| Crystal | Space group | Functional | Result |
|---|---|---|---|
| Sn2Se2S | Cmc21 | r²SCAN+rVV10 | worst-axis ρ_0λ 36.6 ×10⁻¹⁶ Ω m² |
| LiTl | Cmce | r2SCAN | worst-axis ρ_0λ 29.5 ×10⁻¹⁶ Ω m² |
| GdMgAu | P-62m | r2SCAN | worst-axis ρ_0λ 35.0 ×10⁻¹⁶ Ω m² |
| W2Co3P | P63/mmc | r2SCAN | worst-axis ρ_0λ 14.2 ×10⁻¹⁶ Ω m² |
| VAu5 | Cmmm | r2SCAN | worst-axis ρ_0λ 35.7 ×10⁻¹⁶ Ω m² |
| Zr6AuSb2 | P-62m | r2SCAN | worst-axis ρ_0λ 68.4 ×10⁻¹⁶ Ω m² |
| YCoAl | P-62m | r2SCAN | worst-axis ρ_0λ 50.3 ×10⁻¹⁶ Ω m² |
| ScZrTi2As2 | I4mm | r2SCAN | worst-axis ρ_0λ 49.8 ×10⁻¹⁶ Ω m² |
| Ba5Mg2In | Pbam | r2SCAN | worst-axis ρ_0λ 112 ×10⁻¹⁶ Ω m² |
| Ta2Ni3Ir3 | Pmmm | r2SCAN | worst-axis ρ_0λ 21.6 ×10⁻¹⁶ Ω m² |
| VMoP2 | Imm2 | r2SCAN | worst-axis ρ_0λ 14.3 ×10⁻¹⁶ Ω m² |
| Fe4AlGe | Pmc21 | r2SCAN | worst-axis ρ_0λ 16.7 ×10⁻¹⁶ Ω m²; transport spin polarization 66 % |